{"formula": "tetragonal potassium niobate", "case": "selenium-on-oxygen substitution (Se_O) (next to 2 Nb), 1 in every 24 substituted", "xc": "DFT (r2SCAN)", "unit-cell parameter c [Å]": 4.153, "mean dopant-site bond length (CN = 2) [Å]": 2.418, "lattice volume change on a per-atom basis [%]": 4.571}
{"formula": "B20 NiSi", "sg": "P213", "case": "Hf substituting for Ni, 1 in 16", "xc": "hybrid DFT (HSE06)", "energy of substitution [eV]": 0.8}